[PET-OMat-S (machine-learned potential)] VNbC [P2/m]: shear modulus (Hill average) = 94.51 GPa, Young's modulus (Hill average) = 245.8 GPa
[PET-OMat-S (machine-learned potential)] LiCrO2 (lithium chromium oxide) [C2/m] (remark: doubtful): shear modulus (Hill average) = 69.49 GPa, Young's modulus (Hill average) = 175.2 GPa, Poisson's ratio (Hill average) = 0.260, longitudinal speed of sound in a polycrystal = 7.226 km/s, transverse speed of sound in a polycrystal = 4.113 km/s, elastic Debye temperature = 649.8 K
[MACE-MPA-0 (machine-learned potential)] BaPbZr2O6 [Pmm2]: shear modulus (Hill average) = 64.74 GPa, Young's modulus (Hill average) = 167.8 GPa, Poisson's ratio (Hill average) = 0.296, longitudinal speed of sound in a polycrystal = 5.759 km/s, transverse speed of sound in a polycrystal = 3.099 km/s, elastic Debye temperature = 414.5 K
[PET-OMAD-S (machine-learned potential)] HfNb3Si2C6 [P3m1]: shear modulus (Hill average) = 60.12 GPa, Young's modulus (Hill average) = 163.1 GPa, elastic constant C11 = 294.1 GPa, elastic constant C12 = 128.1 GPa, elastic constant C13 = 126.5 GPa, elastic constant C33 = 355.4 GPa